Simulation summary

ScBiO3 (Cc), +0.75% uniaxial strain along [001] by HSE06 -> computed smallest direct gap 3.973 eV
P₄Se₂S₃ (No. 15) by HSE06+D3(BJ) -> computed smallest direct gap 1.601 eV, median energy of the optical transitions 5.191 eV